Computed values

We ran rMS-RPBEl on Ag8Ni in I4/mmm (remark: doubtful: it includes the strain energy of another functional's geometry) and found that its ΔEf is 0.10 eV per atom.
When Li4NpO5 in I4/m is calculated with BEEF-vdW, the net spin moment is 0.10 μB/atom.
We ran rev-vdW-DF2 on SiSe2 in P-3m1 (-3% uniaxial strain along [11-20]) and found that its E_strain is 9.825 meV per atom and its uniaxial stress (tension positive) is -4.952 GPa.
When Ti5Cu3Co2 in P3m1 is calculated with hybrid DFT (HSE06), the net spin moment is 0.39 μB/atom.
We ran DFT (PBEsol) on Ag2Ir5 in I4/mmm and found that its N(E) within ~0.2 eV of EF is 0.792 states/eV per atom, its shear modulus (VRH average) is 127.8 GPa, its Young's modulus E in the Hill approximation is 329.2 GPa, its c11 is 530.8 GPa, its c12 is 130.7 GPa and its c13 is 175.4 GPa.
When FeCo3Al2 in P4/mmm is calculated with PBEsol+SOC, the net spin moment is 0.85 μB/atom.
We ran DFT (r2SCAN) on MnCrF5 in C2/c and found that its ΔEf is -3.00 eV per atom.
When SbNiCl6 in R-3 (at 3 GPa) is calculated with SOGGA, the net spin moment is 0.15 μB/atom.
When Mg4IrPtIn2 in P-6m2 is calculated with MACE-MPA-0 (machine-learned potential) (remark: without LO-TO splitting), the highest phonon wavenumber at q = 0 (without LO–TO splitting) is 292 cm⁻¹.
We ran rVV10 on C14N2H6SeS in P1 and found that its lowest zone-centre optic mode frequency (negative when imaginary) is 52.47 cm⁻¹.
We ran DFT (PBEsol) on TaNbRuCo3 in R3m and found that its net spin moment is 0.08 μB/atom.
When LaZnGa3 in I-4m2 (+1.8% shear strain between [100] and [001]) is calculated with v2-sregTM, the N(E) within ~0.2 eV of EF is 0.257 states/eV per atom.
When In3AlP3As in Cm is calculated with r2SCAN+D3(BJ), the electron effective mass is 0.10 m_e.
We ran HSE06+D3 on CB4Cl6O in R3m (at 1 GPa) (remark: doubtful: the result may have an error that comes from the set-up or the analysis) and found that its electron effective mass is 2.00 m_e.
When Sn2SSe in P-4m2 is calculated with GAM (remark: doubtful: it relaxed to a cell whose proportions differ from the given one's by over 8%), the N(E) within ~0.2 eV of EF is 0.752 states/eV per atom and the mean Fermi velocity ⟨vF⟩ is 3.418 10⁵ m/s.
When K2CeCu2S4 in C2/m is calculated with hybrid DFT (HSE06), the Ce-site bond length averaged over the 6 nearest neighbours is 2.722 angstrom.